orthorhombic MnW5Ta6 [Immm]; DFT (r2SCAN); heat of formation: -0.07 eV per atom
SrIrAgGe [P4/nmm]; DFT (r2SCAN); bare intraband plasma frequency ħω_p: 4.13 eV; unscreened plasma energy (minimum over polarisation directions): 3.01 eV; energy of the lowest plasmon mode: 12.51 eV; plasmonic figure of merit −ε′/ε″ at 633 nm: 0.31; solar absorptance of an opaque sample: 50 %; visible light transmission (VLT) through a 10 nm film: 39 %
tetragonal Pt2BaGe2 [I4/mmm]; DFT (r2SCAN); real part ε1 of the complex permittivity for 633 nm light: -7.5; imaginary part of the relative permittivity at 633 nm: 12
Mg2Ir2P [P4/mbm], 193Ir Mössbauer spectrum; DFT (r2SCAN); Ir isomer shift relative to Ir metal: -0.31 mm/s
monoclinic Hf2CrBa3O9 [C2/m]; r2SCAN+U; energy separation to the next valence band of the same spin: 0.01 eV
hexagonal FeBa3N3 [P63/m]; DFT (r2SCAN); mn* parallel to the (001) plane: 2.8 mₑ; c-axis electron effective mass: 1.4 mₑ
orthorhombic FeTi2B2 [Cmmm]; DFT (r2SCAN); nearest-neighbour spacing d(B–B): 1.78 angstrom; closest Fe–B contact distance: 2.26 angstrom; closest Ti–B contact distance: 2.33 angstrom
monoclinic Fe2HgBr8 [C2/m]; r2SCAN+U+rVV10; Fe-projected spin moment magnitude from a calculation with spin-orbit coupling: 3.85 Bohr magnetons; Br-projected spin moment magnitude from a calculation with spin-orbit coupling: 0.13 Bohr magnetons
monoclinic Ba2SiSe2S2 [P21/m]; r2SCAN with spin–orbit coupling; spin-orbit-induced spin splitting in the valence band: 0.00 meV; VB spin-splitting coefficient α: 0.00 eV Å; spin-orbit-induced spin splitting in the conduction band: 0.00 meV; conduction band spin splitting parameter αc: 0.00 eV Å
tetragonal Au4Sn2GeBi [I4/mmm]; DFT (r2SCAN); 4s-projected electron count per Ge site in the occupied bands: 1.8; Ge 4s-band center vs. EF (occupied states): -8.15 eV; 4p-projected electron count per Ge site in the occupied bands: 2.6; Ge 4p-band center vs. EF (occupied states): -3.49 eV; 6s-projected electron count per Bi site in the occupied bands: 1.9; Bi 6s-band center vs. EF (occupied states): -11.07 eV
ScCoAs2 [P4/nmm]; hybrid DFT (HSE06); theoretical energy gap: 0.00 eV
tetragonal Rh5Ca2B2Sb [P4/mbm]; DFT (r2SCAN); absolute value of the nuclear quadrupole coupling constant of boron: 0.424 MHz; highest-frequency B NQR line: 0.232 MHz; Vzz(Sb): 23.1 ×10²¹ V/m²; quadrupole asymmetry parameter for antimony: 0.00; absolute value of the nuclear quadrupole coupling constant of antimony: 303 MHz; highest-frequency Sb NQR line: 91.0 MHz
orthorhombic SnAgYSe3 [Cmcm]; DFT (r2SCAN); ρ: 6.13 g/cm^3
orthorhombic Pt6Mg5Sb [Immm]; DFT (r2SCAN); density of states at the Fermi energy: 0.25 per eV per atom
orthorhombic ZnAgCa [Ima2]; DFT (r2SCAN); interband contribution to ε2 at 0.5 eV: 87; interband contribution to ε2 at 0.75 eV: 58; interband contribution to ε2 at 1 eV: 30; interband contribution to ε2 at 1.25 eV: 32; interband contribution to ε2 at 1.5 eV: 22; interband contribution to ε2 at 2 eV: 14
orthorhombic BaF2 [Pnma]; r2SCAN shifted to the HSE06 gap; direct-transition absorption onset at α = 1 × 10⁴ cm⁻¹: 9.36 eV; theoretical optical absorption onset relative to Eg: 0.25 eV; direct-transition absorption onset at α = 10 × 10⁴ cm⁻¹: 9.99 eV; direct absorption coefficient at 589 nm: 0.00 per μm; ideal solar cell efficiency for a 0.5 μm thick absorber with direct absorption only: 0.0 %
tetragonal PtNi12Ge3 [P4/mmm]; DFT (r2SCAN); Pt local moment: 0.34 Bohr magnetons
orthorhombic Ga2Rh2Ba [Fddd]; DFT (r2SCAN); mean atomic volume: 21.5 Å³/atom
triclinic Ag2AsPSe4 [P1]; r2SCAN+rVV10; hole effective mass at 3° from [1−1−1]: 0.71 mₑ; hole effective mass at 3° from [101]: 1.2 mₑ; hole effective mass at 25° from [110]: 2.3 mₑ
HfZrB4 [P6/mmm]; DFT (r2SCAN); Vzz(Hf): 10.5 ×10²¹ V/m²; quadrupole asymmetry parameter for hafnium: 0.00; absolute value of the nuclear quadrupole coupling constant of hafnium: 855 MHz; highest-frequency Hf NQR line: 183 MHz; Vzz(Zr): 4.13 ×10²¹ V/m²; quadrupole asymmetry parameter for zirconium: 0.00
tetragonal CuSbAs2 [I-42d]; r2SCAN+rVV10; avg. Bader vol. (Cu): 15.9 Å^3; avg. Bader vol. (Sb): 27.8 Å^3; avg. Bader vol. (As): 25.9 Å^3
monoclinic Ti2Fe2O7 [C2/m]; hybrid DFT (HSE06); theoretical smallest direct gap: 3.71 eV
monoclinic C6H8O2 [C2/m]; r2SCAN+rVV10 shifted to the HSE06 gap; direct-transition absorption onset at α = 1 × 10⁴ cm⁻¹: 7.31 eV; theoretical optical absorption onset relative to Eg: 0.44 eV; direct-transition absorption onset at α = 10 × 10⁴ cm⁻¹: 7.97 eV; direct absorption coefficient at 589 nm: 0.00 per μm; ideal solar cell efficiency for a 0.5 μm thick absorber with direct absorption only: 0.0 %
WN [Pm-3m]; DFT (r2SCAN); elastic constant C11: 843 GPa; elastic constant C12: 140 GPa; elastic constant C44: 192 GPa